{"compound": "Ge4SiS6", "space_group": "Cc", "method": "r2SCAN+rVV10 and r2SCAN", "electron polaron mass [m_e]": 1.4}
{"compound": "TlH2PO3", "space_group": "Pna21, #33", "method": "r²SCAN", "electron polaron mass [m_e]": 2.3}
{"compound": "B2O3-I", "method": "r²SCAN", "electron polaron mass [m_e]": 4.5}
{"compound": "ZrAsO4", "space_group": "Cm, #8", "method": "r²SCAN", "electron polaron mass [m_e]": 2.7}
{"compound": "Ca2YNbO6", "space_group": "P21/c, #14", "method": "r²SCAN", "electron polaron mass [m_e]": 2.5}
{"compound": "La2O2Se", "space_group": "I4/mmm, #139", "method": "r²SCAN", "electron polaron mass [m_e]": 2.0}
{"compound": "CuNbO3", "space_group": "C2/m, #12", "method": "r²SCAN", "electron polaron mass [m_e]": 11}
{"compound": "In4S3", "space_group": "Pnnm, #58", "method": "r2SCAN+rVV10 and r2SCAN", "electron polaron mass [m_e]": 0.22}
{"compound": "YCuO3", "space_group": "Pnma, #62", "method": "r²SCAN", "electron polaron mass [m_e]": 1.7}
{"compound": "In4As3P", "space_group": "Pmm2, #25", "method": "r2SCAN+rVV10 and r2SCAN", "electron polaron mass [m_e]": 0.029, "hole polaron mass [m_e]": 0.37}
{"compound": "Na2Pt(OH)6", "space_group": "P-3", "method": "r2SCAN+rVV10 and r2SCAN", "electron polaron mass [m_e]": 3.6, "hole polaron mass [m_e]": 14}
{"compound": "Ba3Hf2O7", "space_group": "I4/mmm, #139", "method": "r²SCAN", "electron polaron mass [m_e]": 1.6}